Within HSE12s, the Au2In(101) surface (I4/mcm) (9.1 Å film) is found to have an electronic density of states near the Fermi level (within about 0.2 eV) of 0.302 states/eV per atom.